First-principles data

DFT-HSE06 predicts that K₄MnBr₆ [R3̄c, No. 167] has a theoretical VBM–CBM gap of 4.69 eV.
G0W0 from r2SCAN predicts that Cu5GaP [P4/mmm] has an inelastic lifetime τ of 2 eV electrons in the G0W0 approximation of 12.6 fs, a G0W0 electron inelastic mean free path at 2 eV of 10.0 nm, a G0W0 electron inelastic mean free path at 5 eV of 3.0 nm, a quasihole lifetime at 2 eV from one-shot GW of 12.3 fs and a hole IMFP at 2 eV (G0W0) of 3.4 nm.
DFT-r2SCAN gives Ba4TiNb9O18 [P4/mmm] a charge-current spin polarization Pj (majority spin positive) of 0.00 %, a minimum plasma frequency over all directions of 1.06 eV, a highest Drude plasma frequency along any direction of 3.21 eV, a resistivity–mean free path product of 34.6 10⁻¹⁶ Ω m², a resistivity–mean free path product along the most favorable axis of 24.7 10⁻¹⁶ Ω m² and a ρ0λ along the worst transport axis of 176.9 10⁻¹⁶ Ω m².
r2SCAN with independent particles and HSE06's gap, at 589 nm gives Li₂TiTeO₆ [Pnn2, No. 34] a double refraction at 589 nm (if that is longer than the direct-gap wavelength) of 0.115 and a refractive index n at 589 nm (below the direct band gap) of 2.02.